According to DFT-HSE06, KCr(CO3)(PO4) (space group P21, monoclinic) has a calculated energy gap of 2.3 eV.